DFT results

r²SCAN on HSE06 geometries predicts that a La–Nb defect pair ($\mathrm{La_{Hf}}$–$\mathrm{Nb_{Hf}}$) in baddeleyite-type hafnium dioxide (charge +2, spin 1, about C1 symmetry, nucleus: O with 2 Hf at 2.04 to 2.09 Å, 1 O at 2.09 Å and 1 La at 2.35 Å, 6.05 Å from the atom with the most spin) (remark: in a test radical the isotropic part was over 25% off the all-electron value) has a ¹⁷O Fermi contact term of -39.0 MHz and an A$_{dip}$(¹⁷O) (A∥ = A$_{iso}$ + 2A_dip) of -36.7 MHz. HSE06 gives a Ca–Zr defect pair ($\mathrm{Ca_{Al}}$–$\mathrm{Zr_{Al}}$) in corundum (aluminium oxide) (charge +2, spin 1, about C1 symmetry, nucleus: O with 4 Al at 1.87 to 2.19 Å and 1 O at 2.14 Å, with the most spin, mean of 2 alike) a ¹⁷O Fermi contact term of -28.9 MHz, an A$_{dip}$(¹⁷O) (A∥ = A$_{iso}$ + 2A_dip) of -40.6 MHz, a ¹⁷O quadrupole coupling constant of -8.46 MHz, a η$_Q$ of 0.38, an atomic spin population (Voronoi partitioning) of 0.493 electrons and an atomic s spin population ρ$_s$ (PAW sphere) of 0.011 electrons. DD-PBE0 on HSE06 geometries gives La on Zr's site next to Si on Hf's site in HfZrO4 (space group Pc) (polar orthorhombic phase, Hf and Zr in alternate (001) planes, charge 0, spin 1/2, about C1 symmetry, nucleus: O with 1 Si at 1.70 Å, 2 Zr at 2.27 to 2.41 Å and 1 Hf at 2.71 Å, 2.59 Å from the atom with the most spin) (remark: a lower, rearranged state exists) a ¹⁷O Fermi contact term of -3.82 MHz, an A$_{dip}$(¹⁷O) (A∥ = A$_{iso}$ + 2A_dip) of -3.73 MHz, a ¹⁷O quadrupole coupling constant of -4.05 MHz and an atomic spin population (Voronoi partitioning) of 0.019 electrons. DD-PBE0 on HSE06 geometries predicts that a Ge–Y defect pair ($\mathrm{Ge_{Zr}}$–$\mathrm{Y_{Zr}}$) in monoclinic zirconium oxide (charge 0, spin 1/2, about C1 symmetry, nucleus: O with 3 Zr at 2.12 to 2.18 Å and 1 O at 2.20 Å, with the most spin) (remark: a lower, rearranged state exists) has a ¹⁷O Fermi contact term of -59.3 MHz, an A$_{dip}$(¹⁷O) (A∥ = A$_{iso}$ + 2A_dip) of -83.9 MHz, a ¹⁷O quadrupole coupling constant of -7.81 MHz and an atomic spin population (Voronoi partitioning) of 0.519 electrons. HSE06 predicts that a F–Ga defect pair ($\mathrm{F_{O}}$–$\mathrm{Ga_{Mg}}$) in periclase (magnesium monoxide) (charge +1, spin 1/2, about C4v symmetry, nucleus: O with 5 Mg at 2.09 to 2.13 Å and 1 Ga at 2.15 Å, 2.15 Å from the atom with the most spin, mean of 4 alike) (remark: this charge is never the stable one) has a ¹⁷O Fermi contact term of -108 MHz, an A$_{dip}$(¹⁷O) (A∥ = A$_{iso}$ + 2A_dip) of -12.9 MHz, a ¹⁷O quadrupole coupling constant of -1.49 MHz, a η$_Q$ of 0.24, an atomic spin population (Voronoi partitioning) of 0.086 electrons and an atomic s spin population ρ$_s$ (PAW sphere) of 0.012 electrons.